First-principles data

Crystal, Symmetry, System, Theory, Remark, ω_max(Γ) [1/cm]
fluorite-type SrCl2, No. 225, "biaxial ε∥ = +2%, (001) plane", PET-OMat-S (machine-learned potential), without LO-TO splitting, 173
Sc2InN3, No. 164, -, PBEsol, without LO-TO splitting, 615
NiAs-type SnCu, -, -, PBEsol, without LO-TO splitting, 238
Na3As-type Na3Sb, -, -, PBEsol, without LO-TO splitting, 197